First-principles data

We ran r²SCAN+U on YCrB2O6 (R-3) and found that its electron density of states mass is 3.6 m_e, its effective density of conduction states at 300 K is 1.7e+20 per cm³, its distance to the next conduction band of its spin is 0.37 eV, its distance to the conduction bottom of the other spin is 0.90 eV, its hole mass is 2.8 m_e and its hole density of states mass is 4.4 m_e.